First-principles data

We ran DFT-PBEsol on ordered Hf₀.₅Zr₀.₅O₂(110) surface in #88 (5.4 Å thin film) and found that its conduction band minimum below the vacuum level is 2.38 eV.
We ran rev-vdW-DF2 on a two-dimensional crystal of lead cadmium bromide (PbCdBr₄) in #10 (2 monolayers) and found that its conduction band minimum below the vacuum level is 4.25 eV.
We ran PBE+D3(BJ) on ordered Ga₀.₅Al₀.₅P(112̄0) surface in #156 (7.6 Å thin film) and found that its conduction band minimum below the vacuum level is 3.84 eV.
We ran HSE03 on ordered Hf₀.₅Ti₀.₅O₂(100) surface in #119 (7.8 Å thin film) and found that its conduction band minimum below the vacuum level is 3.38 eV.
We ran HSE06@PBE on a two-dimensional crystal of Sn₈Te₃SSe₄ and found that its conduction band minimum below the vacuum level is 3.18 eV.
When HfO2 (phase not stated) is measured, the electron affinity is 2.5 eV. When orthorhombic-I hafnium(IV) oxide(001) surface (5.0 Å thin film) is calculated with DFT-PBEsol, the conduction band minimum below the vacuum level is 4.11 eV.
We ran DFT-PBEsol on HgZnSeTe(112̄0) surface in #156 (4.3 Å thin film) and found that its conduction band minimum below the vacuum level is 3.48 eV.
We ran DFT-r2SCAN on a Bi substitutional on Sb (BiSb) in a sheet of SnSb₂Te₄ (1 out of 8) and found that its conduction band minimum below the vacuum level is 4.22 eV.
We ran DFT-PBE on a slab cut parallel to the (112̄0) plane of ordered Ga₀.₅Al₀.₅N (thickness ~8 Å, B replacing the outermost Ga atoms) and found that its conduction band minimum below the vacuum level is 3.20 eV.
When the (112̄0) facet of indium gallium aluminum arsenide (InGaAlAs₃) in #156 (8.3 Å thin film) is calculated with DFT-r2SCAN, the conduction band minimum below the vacuum level is 3.90 eV.
We ran HSE06@PBE on the (001) facet of yttrium orthoniobate (YNbO₄) in #13 (10.5 Å thin film) and found that its conduction band minimum below the vacuum level is 2.77 eV.
We ran DFT-PBE on Ag₂Tl₂AsCl(100) surface in #31 (9.2 Å thin film) and found that its conduction band minimum below the vacuum level is 3.71 eV.